Simulation summary

crystal, system, theory, remark, result
gas-phase reaction NbF5 + SiH4 → NbHF4 + SiH3F, -, ωB97M-V//PBE0-D3(BJ), not checked against measurements, "activation enthalpy at 298 K (one step, from separated reactants) 73.7 kJ/mol; Gibbs energy of activation at 298 K and 1 bar (one step, from separated reactants) 114 kJ/mol; Gibbs energy of activation at 500 K and 1 bar (one step, from separated reactants) 142 kJ/mol; Gibbs energy of activation at 700 K and 1 bar (one step, from separated reactants) 170 kJ/mol"
gaseous RuF5, name: ruthenium pentafluoride, CCSD(T)//ωB97X-D3(BJ), not checked against measurements; a large triples correction, vertical ionization energy 12.76 eV; adiabatic ionization energy 12.22 eV